When tris(acetylacetonato)ruthenium adsorbed on Pt (111), bare (lateral cell area 1.67 nm², under 10 Pa of gas) is calculated with transition-state theory on optB88-vdW//r2SCAN+rVV10 (remark: not checked against measurements; its electronic state is in doubt; the adsorbed molecule has a nearly broken bond), the log10(θ) at adsorption-desorption equilibrium for the intact molecule, 250 °C, reactions ignored is 0.0.